First-principles data

| compound | system | method | remark | result |
|---|---|---|---|---|
| O-loss channel forming In(OH)⁻ in DEA to gaseous InO(OH) | - | ωB97M-V//ωB97X-D3(BJ) | not checked against measurements | thermochemical reaction threshold ΔE(0 K) 2.20 eV |
| bare TiN(100) | reaction Mo(MeCp)(CO)2(NO) → O* + C8H7MoNO2* (Mo(MeCp)(CO)2(NO) = dicarbonyl(methylcyclopentadienyl)(nitrosyl)molybdenum) at a full inhibitor layer of butanethiol (bound by BuSH → C4H9S* + ½ H2; 5.6 per nm²), less one molecule per cell,, 1.78 nm² cell | r2SCAN+rVV10 | not checked against measurements; the reference layer relaxed to a lower form | reaction energy from the separated reactants to the adsorbed products -0.07 eV |